Computed values

harmonic transition-state theory on rev-vdW-DF2 gives the reaction Ru(chd)(CO)* → Ru(CO)* + chd* on Ru(0001) (chd: 1,3-cyclohexadiene) (remark: this method missed its lab check on barriers; an adsorbate's ring lies on the surface, and has nearly left its metal; close to its periodic image, so may depend on the cell's size; DFT didn't follow the whole path) a log10(kf/s⁻¹) at 200 °C of 4.7, a log10(kf/s⁻¹) at 300 °C of 6.2 and a log10(kf/s⁻¹) at 400 °C of 7.2.